Computed values

r2SCAN+U gives CsMoF₅ (C2/c) a dNN(Mo–F) of 1.92 Å and a dNN(Cs–F) of 3.05 Å. DFT-r2SCAN predicts that VRhIrPt (Pmmm) has a dNN(Rh–Pt) of 2.68 Å and a dNN(V–Ir) of 2.68 Å. DFT-r2SCAN predicts that KTmS₂ (R3̄m) has a dNN(Tm–S) of 2.72 Å and a dNN(K–S) of 3.17 Å. r2SCAN+U predicts that MnHfO₄ (P2/c) has a dNN(Mn–O) of 1.85 Å and a dNN(Hf–O) of 2.05 Å. DFT-r2SCAN gives YNbRh2Bi2 (Pmn21) a dNN(Nb–Rh) of 2.48 Å, a dNN(Rh–Bi) of 2.68 Å and a dNN(Y–Rh) of 2.86 Å. DFT-r2SCAN predicts that FeNi₅Pd₁₂ (Cmmm) has a dNN(Ni–Pd) of 2.57 Å and a dNN(Fe–Pd) of 2.59 Å. DFT-r2SCAN predicts that La₂SeF₄ (P4₂/mnm) has a dNN(La–F) of 2.50 Å and a dNN(La–Se) of 3.01 Å. DFT-r2SCAN gives SmYb₄O(BO₃)₃ (Cm) a dNN(B–O) of 1.38 Å, a dNN(Sm–O) of 2.29 Å and a dNN(Yb–O) of 2.29 Å. DFT-r2SCAN predicts that In₃O₃N (R3̄m) has a dNN(In–N) of 2.10 Å and a dNN(In–O) of 2.12 Å. DFT-r2SCAN predicts that Pt2FeAl (I4/mmm) has a dNN(Pt–Al) of 2.68 Å and a dNN(Pt–Fe) of 2.68 Å. DFT-r2SCAN gives LiHfF₅ (C2/c) a dNN(Li–F) of 1.84 Å and a dNN(Hf–F) of 1.98 Å. DFT-r2SCAN gives La₂CoPd₃As₄ (P4̄m2) a dNN(Pd–As) of 2.50 Å, a dNN(Co–As) of 2.54 Å and a dNN(La–Co) of 3.30 Å.